{"compound": "B2CSe", "space_group": "I-42d", "method": "SevenNet-0 (machine-learned potential)", "formation enthalpy [eV atom⁻¹]": 0.16}
{"compound": "orthorhombic Y₅As₄Te", "space_group": "Immm", "method": "BEEF-vdW", "formation enthalpy [eV atom⁻¹]": -1.52}
{"compound": "orthorhombic VWTa₂S₈", "space_group": "Imm2", "method": "rev-vdW-DF2", "formation enthalpy [eV atom⁻¹]": -1.08}
{"compound": "trigonal AlFeCr₇Ta₃", "space_group": "P3m1", "method": "HSE06", "remark": "doubtful: it includes the strain energy of another functional's geometry", "formation enthalpy [eV atom⁻¹]": 0.64}